At the PBEsol level, KBiF4 in I4_1/amd, tetragonal shows a softest optical mode frequency at q = 0 (negative if unstable) of -38.29 1/cm, a direction-averaged optical dielectric constant of 2.834, a long-wavelength refractive index n_∞ averaged over polarisation directions of 1.683 and a Δn (n_e − n_o) of 0.063.

According to PET-OMat-S (machine-learned potential), Cd7Sn3 in C2/m, monoclinic has a formation enthalpy of 0.04 eV atom⁻¹.

At the PET-OMat-S (machine-learned potential) level, Mo2RhCo in Pmmm, orthorhombic (remark: without LO-TO splitting) shows a highest Γ-point phonon frequency of 231 1/cm.

At the PBEsol level, CsNa2As in Fm-3m shows a m_e* of 0.07 m_0.

According to optB88-vdW, Ba2PdPtH8 in C2/m, monoclinic has a formation enthalpy of -0.52 eV atom⁻¹.

According to LDA, LiAgAlGaS4 in I-4, tetragonal has a calculated bandgap of 1.64 eV.

According to r2SCAN+D3(BJ), SbS2 in C2/m, monoclinic ((001) biaxial strain, ε = -1%) has a longest S–neighbour distance in the first coordination sphere of 2.709 Å and an out-of-plane strain ε_⊥ for the (001) orientation of 0.496 %.

At the r2SCAN level, Fe3Zn in P4/mmm, tetragonal shows a volume per atom of 12.3 Å^3/atom.

At the PET-MAD-S 1.6 (machine-learned potential) level, Hg3Cd5S8 in R3m, rhombohedral shows a formation enthalpy of -0.60 eV atom⁻¹.

According to optB88-vdW, CaPtN in P4/mmm has a C13 of 54.57 GPa, a C33 of 584.6 GPa, a C44 of 30.59 GPa, a free-carrier plasma energy averaged over all directions of 5.380 eV, an ab-plane unscreened plasma frequency of 1.518 eV and an intraband plasma energy for polarisation parallel to the c axis of 9.068 eV.

At the r2SCAN level, Cd4SSe2Te in Cm, monoclinic shows a directionally averaged hole effective mass (harmonic mean) of 0.260 m_0.

At the r2SCAN level, A15 tungsten shows a lattice parameter a of 5.053 Å, a theoretical density of 18.93 g cm⁻³, an average nearest-neighbor distance of 2.601 Å, a minimum first-shell coordination distance d_min of W of 2.527 Å and a longest W–neighbour distance in the first coordination sphere of 3.094 Å. Measurements on it find a = 5.038 Å (β-W) and a density of 19.1 g/cm³ (β (A15, Cr3Si type), pycnometric).

At the r2SCAN level, CaMgAu2Si in I-4m2, tetragonal (cell parameters taken from CaMgAu2Al) shows a calculated bandgap of 0.00 eV.

At the B3LYP+SOC level, Pb3Se2Te in P-3m1, trigonal shows a calculated bandgap of 0.53 eV.

At the BEEF-vdW level, La4RuIrAg2 in Pm, monoclinic shows a formation enthalpy of -0.46 eV atom⁻¹.

According to r2SCAN, MgHg2Cd3S3Te3 in P31m, trigonal has a volume per atom of 29.8 Å^3/atom.

According to vdW-DF-cx, LiKAl2S4 in I-4, tetragonal has a volume per atom of 22.2 Å^3/atom.

According to MS-PBEl, Ti3Nb3Au2 in R32 has an average DOS within approximately ±0.2 eV of the Fermi level of 0.633 states/eV per atom.

At the SevenNet-0 (machine-learned potential) level, SrPdCu4 in F-43m shows a formation enthalpy of -0.11 eV atom⁻¹.

According to PBEsol, Ta7Ir in Pm-3, cubic has an average DOS within approximately ±0.2 eV of the Fermi level of 0.850 states/eV per atom, a VRH shear modulus G of 94.37 GPa, a modulus of elasticity (Hill average) of 249.4 GPa, a C11 of 395.1 GPa, a C12 of 152.0 GPa and a C44 of 79.62 GPa.

According to PBEsol+D3(BJ), cadmium diarsenide in I4_122, tetragonal (remark: doubtful: it includes the strain energy of another functional's geometry) has a formation enthalpy of 0.05 eV atom⁻¹. In experiments on it, the formation enthalpy is -17.6 kJ/mol, or -0.0608 eV/atom (298.15 K).

At the PET-OMat-S+D3(BJ) (machine-learned potential) level, Al3As2P in P3m1 shows a C44 of 36.20 GPa, a ν (Hill average) of 0.273, an empirically predicted hardness H_V of 6.256 GPa, a longitudinal acoustic velocity (polycrystalline average) of 6.333 km/s, an aggregate shear-wave velocity V_S of 3.538 km/s and a Debye temperature Θ_D from the average sound velocity of 419.2 K.

According to HSE06, Ba2SrB2O6 in R-3m, rhombohedral has a calculated smallest direct gap of 5.224 eV.

According to PBEsol, Hg3Zn2Se5 in Imm2, orthorhombic (remark: without LO-TO splitting) has a highest Γ-point phonon frequency of 213 1/cm.

At the SCAN0 level, AlBPSb in P3m1, trigonal ((0001) biaxial strain, ε = +1%) shows a calculated smallest direct gap of 2.487 eV.

At the HSEsol level, BaPtAl2 in R3m shows an average DOS within approximately ±0.2 eV of the Fermi level of 0.637 states/eV per atom and a mean Fermi velocity ⟨v_F⟩ of 3.876 10⁵ m/s.

According to PBEsol, InAl7N5AsP2 in Pm (remark: without LO-TO splitting) has a highest Γ-point phonon frequency of 713 1/cm.

According to PBEsol, LaY3In4O12 in Pm, monoclinic has a longitudinal acoustic velocity (polycrystalline average) of 5.878 km/s, an aggregate shear-wave velocity V_S of 2.898 km/s and a Debye temperature Θ_D from the average sound velocity of 410.9 K.

At the r2SCAN level, NbRh2Hg in I4/mmm, tetragonal ((001) biaxial strain, ε = +2%) shows a volume per atom of 16.2 Å^3/atom.

According to r2SCAN, AlInGaBSb3As in Pm, monoclinic has a calculated bandgap of 0.00 eV.

At the PBEsol level, MgAuGa in F-43m shows an average DOS within approximately ±0.4 eV of the Fermi level of 0.376 states/eV per atom.

At the HSE06 level, BaMgW2O8 in I-4m2, tetragonal shows a volume per atom of 16.4 Å^3/atom.